Computed values

Task: estimate the HSE06 ΔSCF on r2SCAN+rVV10 geometries result for a surface Hf atom (bonded to 6 O, and to O of the adsorbate; 1.4 Å below the adsorbate-free surface's top heavy atom; one of 2 alike) beside reacted acetic acid (split into C2H3O2 (on Hf) and H (on O)) on pristine monoclinic HfO₂(1̄11) (coverage 0.76 per nm²) (remark: its lab check passed, but had no case like this; its calibration, in a metal, may not carry over; other products may be lower; less sure for a transition metal in a compound).
Answer: Hf 4f7/2 XPS binding energy referred to the vacuum level of the surface before adsorption and calibrated to a single measured peak 21.54 eV